First-principles data

According to r2SCAN+rVV10, needle-like HfSe3Sr (No. 62) has a V/N of 26.1 Å3/atom.